First-principles data

DD-PBE0 on HSE06 geometries gives the V_As–Ga_As complex in zinc blende GaAs (charge +2, spin 1/2, about Cs symmetry, nucleus: Ga with 1 Ga at 2.45 Å and 3 As at 2.47 to 2.50 Å, 2.45 Å from the atom with the most spin) (remark: probably depends on the cell's size; the isotropic part lacks core polarization) a ⁶⁹Ga isotropic hyperfine coupling of -35.7 MHz and an anisotropic part (A∥ − a_iso)/2 of the ⁶⁹Ga hyperfine interaction of 0.51 MHz.